Simulation summary

Q: What does r²SCAN ΔSCF give for the complex formed by La at the Zr position and C at the O position (La_{Zr}–C_{O}) in monoclinic zirconium dioxide (P21/c) (charge +3, on the O site with 3 Zr at 2.05 to 2.16 Å, atom: C with 2 O at 1.31 to 1.32 Å and 2 Zr at 2.47 to 2.62 Å, part of the defect) (remark: such values missed their lab check)?
A: The C 1s initial-state CLS vs. C_i (q = +4) is -2.85 eV.